First-principles data

Within r2SCAN+rVV10, a single Cu adatom on Cu(111) (remark: this method missed its lab check on metal adatoms) is found to have an adsorption energy relative to the free atom (negative = bound) of -3.188 eV. a single Ir adatom on Ir(111) with Bi in a quarter of its top layer was studied in DFT (PBEsol) (remark: the same calculation in r2SCAN+rVV10 missed its lab check on metal adatoms; the adatom is metastable, as it's lower once it enters or rearranges the surface; the added element's arrangement is assumed), where its adsorption energy relative to the free atom (negative = bound) equals -6.094 eV. Within r2SCAN+rVV10, a single Al adatom on Mo(110) (remark: this method missed its lab check on metal adatoms) is found to have an adsorption energy relative to the free atom (negative = bound) of -4.215 eV. a single Ir adatom on Co(0001) under 1.5% of biaxial tension was studied in RPBE (remark: the same calculation in r2SCAN+rVV10 missed its lab check on metal adatoms), where its adsorption energy relative to the free atom (negative = bound) equals -5.037 eV. Within RPBE, an individual Ag adatom on the Ru(0001) slab with all fcc sites occupied by H atoms (remark: the same calculation in r2SCAN+rVV10 missed its lab check on metal adatoms) is found to have an adsorption energy relative to the free atom (negative = bound) of -1.113 eV. an isolated Rh adatom on two pseudomorphic Ir layers grown on Rh(111) was studied in DFT (PBEsol) (remark: the same calculation in r2SCAN+rVV10 missed its lab check on metal adatoms; the added element's arrangement is assumed), where its adsorption energy relative to the free atom (negative = bound) equals -5.316 eV. a single Cu adatom on W(110) with Sn in a quarter of its top layer was studied in DFT (PBEsol) (remark: the same calculation in r2SCAN+rVV10 missed its lab check on metal adatoms; the added element's arrangement is assumed), where its adsorption energy relative to the free atom (negative = bound) equals -3.598 eV. a single adatom of Ru on the Ta(110) substrate capped with one pseudomorphic Mo layer was studied in r2SCAN+rVV10 (remark: this method missed its lab check on metal adatoms; the added element's arrangement is assumed), where its adsorption energy relative to the free atom (negative = bound) equals -6.106 eV. one adsorbed Rh atom on the bare (10-10) surface of AlN was studied in HSE06+D3(BJ)//r2SCAN+rVV10 (remark: the same calculation in r2SCAN+rVV10 missed its lab check on metal adatoms), where its adsorption energy relative to the free atom (negative = bound) equals -3.187 eV. Within r2SCAN+rVV10, a Ru monomer on Pd(111) (remark: this method missed its lab check on metal adatoms; the slab's magnetism may be an artefact) is found to have an adsorption energy relative to the free atom (negative = bound) of -4.270 eV.